compound & case & theory & remark & result \\
\hline
clean monoclinic HfO$_2$($\bar{1}$11) slab & C atom (in C4H12NSi; bonded to 3 H and C; one of 3 alike) of reacted SiH2(NHtBu)2 (split into C4H12NSi (on Hf and O) and C4H10N (on Hf)), adsorbed at a surface density of 0.76 × 10¹⁴ per cm² & r2SCAN ΔSCF on r2SCAN+rVV10 geometries & not checked against measurements; other products may be lower & core-level C 1s binding-energy shift (relative to C bonded to 3 H and C in gaseous SiH2(NHtBu)2) 0.29 eV; initial-state part of the C 1s shift (relative to C bonded to 3 H and C in gaseous SiH2(NHtBu)2) 1.41 eV; final-state (screening) part of the C 1s shift (relative to C bonded to 3 H and C in gaseous SiH2(NHtBu)2) -1.12 eV \\
surface reaction AlHF_ads → AlH_ads + F_ads on IrAl(110), Al/Ir termination & - & harmonic transition-state theory on r2SCAN+rVV10//rev-vdW-DF2 & the same calculation in rev-vdW-DF2 missed its lab check on barriers; a bond is so stretched that an adsorbate may be little more than its pieces & log10(k$_1$/s⁻¹), forward step, T = 200 °C -8.5; log10(k$_1$/s⁻¹), forward step, T = 300 °C -4.9; log10(k$_1$/s⁻¹), forward step, T = 400 °C -2.3 \\
the reaction CHOH* → CH* + OH* on Si-terminated PtSi(011) (axes b < a < c) & - & RPBE//rev-vdW-DF2 & not checked against measurements; the surface itself rearranges & reaction energy with each species adsorbed separately -0.95 eV \\
gas-phase reaction SbH2(NHMe) → SbH2 + NHMe & - & a collision-limit estimate on r2SCAN-D4//PBE0-D3(BJ) & not checked against measurements & upper limit of log10 k∞ (k∞ in s⁻¹) at 200 °C -4.5; upper limit of log10 k∞ (k∞ in s⁻¹) at 300 °C -0.6; upper limit of log10 k∞ (k∞ in s⁻¹) at 400 °C 2.2 \\
gaseous GaH2(NH2) & name: amidodihydridogallium & r2SCAN-D4//ωB97X-D3(BJ) & this method's mean absolute error is over its lab check's limit & IE_v 9.69 eV \\
O-vacancy defect in low-density a-InGaZnO$_4$ (5.53 g cm⁻³) & sample #3 (168 atoms), Fermi level at the CBM, relative to ½O$_2$ & DD-PBE0 & a learned potential made the glass; not checked against measurements & E$_f$ at the most stable site (q = +2) 3.49 eV; E$_f$ at the most stable site (q = 0) 2.62 eV \\
otherwise H-passivated 4H-SiC(000$\bar{1}$) surface with bilayer-high steps & reaction SiHCl3(g) → SiHCl2* + Cl* (dissociative adsorption; SiHCl2 goes to the C atom and Cl to the Si atom) at an atom of a step's edge and a top atom bonded to it (bare Si and bare C), 2.62 nm² slab cell & HSE06-D3(BJ)//r2SCAN+rVV10 & r2SCAN+rVV10 missed its lab check on barriers & E$_a$ (relative to the adsorbed state) -0.02 eV; ΔE$_{TS}$ with reactants at infinite separation as reference -0.68 eV; activation energy for the back reaction 3.03 eV; energetic span of the reaction path (largest rise from any state to a later one) 0.00 eV \\
non-crystalline Ga$_2$O$_3$ & Ga atom (neighbours O at 1.89, 1.96, 2.04 and 2.07 Å; H at 1.52 Å; nearest metal Ga at 2.86 Å; 1.52 Å from the defect) at interstitial H (charge -1; as H on metal; nearest metals Ga at 1.5 Å, Ga at 2.9 Å, Ga at 2.9 Å, Ga at 3.0 Å and Ga at 3.3 Å) & LAK on r2SCAN geometries & such values missed their lab check; a learned potential made the glass; usually not the lowest form at this charge & ⁷¹Ga C_Q -46.0 MHz; asymmetry parameter of the nuclear quadrupole interaction 0.42 \\
orthorhombic Hf$_{0.5}$Zr$_{0.5}$O$_2$(100)/amorphous Al$_2$O$_3$ stack & mean line of the regular O atoms inside the amorphous Al2O3 in a stack & r2SCAN ΔSCF on HSE06 geometries & one small model of the interface; the alloy is an ordered stand-in; includes this model's interface dipole & O 1s BE shift (vs. mean line inside orthorhombic Hf$_{0.5}$Zr$_{0.5}$O$_2$) 0.95 eV \\
gas-phase reaction GeH3(NCO) → GeH2 + HNCO & - & r2SCAN-D4//PBE0-D3(BJ) & not checked against measurements & enthalpy of reaction at 298 K 196.4 kJ/mol \\
Cu2O(100) with 5.6 bridging OH per nm² (a model of copper's native oxide) & reaction C4H10O3P* + H2 → BuPO3H2 + H* at a full inhibitor layer of butylphosphonic acid (bound by BuPO3H2 + OH* → PC4H10O3* + H2O; 5.6 per nm²), 1.43 nm² cell & HSE06-D3(BJ)//r2SCAN+rVV10 & r2SCAN+rVV10 missed its lab check on layers' densities and losses; a higher saddle may lie on the way; a lower path may exist & ΔE‡ relative to the separated reactants 1.63 eV; largest barrier from any local minimum along the path 0.80 eV \\
P21/c Hf$_{0.5}$Zr$_{0.5}$O$_2$ co-doped with 12.5% Nb on the cation sublattice and 6.25% N on the anion sublattice & fully relaxed, single Hf$_{14}$Zr$_{14}$Nb$_4$O$_{60}$N$_4$ SQS & r2SCAN+rVV10 & not checked against measurements & B$_H$ 199 GPa; Hill average of the shear modulus, μ$_H$ 100 GPa \\